Calculated properties

crystal & system & functional & remark & result \\
\hline
reaction Ni(CH2CHCH2)(Cp)* + H* → Ni(Cp)* + CH3CHCH2* on Ni/Si-terminated NiSi(111) & - & r2SCAN+rVV10//rev-vdW-DF2 & this method puts whole depositions too far uphill & reaction energy (each species adsorbed separately) -2.17 eV \\
monoclinic (P21/c) ZrO2 with Ge on 6.25% of the cation sites & clamped to the polar phase's (111) plane at +2% biaxial strain, in its own lowest orientation, one quasi-random Zr30Ge2O64 cell & HSE06 on r2SCAN+rVV10 geometries & not checked against measurements & calculated band gap (counting any defect levels) 5.11 eV \\
gaseous Al(acac)(CH3)2 & acac: acetylacetonate & PBE0-D3(BJ) & - & dipole moment 4.59 D; HOMO energy -6.67 eV; calculated HOMO-LUMO gap 4.79 eV; zero-point energy 485.5 kJ/mol; standard entropy at 298 K 472 J/(mol K) \\
glassy SiO$_2$ & one Cl2 molecule, diffusion bottleneck of a single cell, in an Si9O9 ring, centered 2.17 Å from the closest atom of the guest-free glass, closest contact d(Cl–O) = 2.71 Å & r2SCAN+rVV10 & not checked against measurements; a learned potential made the glass & barrier to permeation (highest point of the easiest path through the glass, relative to the free gas) 1.21 eV; barrier to diffusion (highest point of the easiest path through the glass, relative to the lowest site) 1.84 eV; zero-point correction to the barrier to permeation 0.04 eV \\